Computed values

* ZnO (space group P63mc), wurtzite structure, under a constant hydrostatic pressure of 8 GPa, in tension along [2-1-10], other stresses relaxed, stress and strain counted from the hydrostatic state: HSE06 on r2SCAN geometries (remark: on a coarse k-mesh that may miss the band edges) band-gap energy at the highest point of the r2SCAN stress–strain curve 2.63 eV
* LiF (space group No. 225), mode I cleavage on (111), cut between atomic planes 1.15 Å apart, with Li outermost on one side and F on the other: r2SCAN meta-GGA (remark: may depend on the slab's thickness; on a k-mesh that may miss the band edges) calculated electronic band gap (cleaved without relaxation, surfaces far apart) 0.00 eV
* GaN (space group P63mc), cleavage through a sheet of interstitial H in the (10-10) plane, wurtzite structure, 12.09 H per nm² or 2 per primitive cell of the plane, neutral cell, cut between atomic planes 1.84 Å apart, with Ga and N outermost on both sides: r2SCAN meta-GGA (remark: the guests' form in the crystal is probably only metastable; on a k-mesh that may miss the band edges) calculated band-gap energy at an unrelaxed cleavage opening of 0.25 Å 1.57 eV, calculated band-gap energy at an unrelaxed cleavage opening of 0.45 Å 1.23 eV, calculated band-gap energy at an unrelaxed cleavage opening of 0.65 Å 0.90 eV, calculated band-gap energy at an unrelaxed cleavage opening of 0.85 Å 0.59 eV, calculated band-gap energy at an unrelaxed cleavage opening of 0.9 Å 0.33 eV, calculated band-gap energy at an unrelaxed cleavage opening of 1.4 Å 0.00 eV
* Si (space group No. 227), (111) cleavage through a layer of interstitial Fe, 1.95 Fe per nm² or 1 per 4 primitive cells of the plane, neutral cell, cut between atomic planes 2.36 Å apart: r2SCAN meta-GGA (remark: on a k-mesh that may miss the band edges) calculated electronic band gap (cleaved without relaxation, surfaces far apart) 0.46 eV